Simulation summary

r²SCAN run on K3HCl2 [P-3m1] (remark: without LO-TO splitting) finished: highest phonon wavenumber at q = 0 (without LO–TO splitting) = 630 cm-1
PBEsol run on LiBa2CuSb2 [P-6m2] (remark: without LO-TO splitting) finished: highest phonon wavenumber at q = 0 (without LO–TO splitting) = 380 cm-1
r2SCAN+D3(BJ) run on W₂MoS₃Se₃ [Cm, monoclinic] finished: lattice parameter along the a axis = 16.79 angstrom, unit-cell parameter b = 3.238 angstrom, c-axis lattice parameter = 6.658 angstrom, calculated density = 7.641 g/cm3, mean nearest-neighbour (NN) spacing = 2.440 angstrom, lattice angle β of the conventional cell = 106.9 deg
r²SCAN run on CaNiF₆ [R3̄, rhombohedral], uniaxial strain ε = +3% along [11̄00] finished: lowest zone-center optical phonon frequency (negative if imaginary) = 113.6 cm-1, ⟨ε∞⟩ = 2.679, n∞ (orientational average) = 1.637